Computed values

Cu2ZnO4 [No. 70] was studied in DFT (PBEsol), where its a-axis lattice constant equals 7.661 angstrom, its cell parameter along the b axis equals 7.662 angstrom and its cell parameter along the c axis equals 10.39 angstrom.

Within DFT (r2SCAN), GeSi5C5Sn [No. 146] is found to have an a-axis lattice constant of 5.695 angstrom and a cell parameter along the c axis of 16.22 angstrom.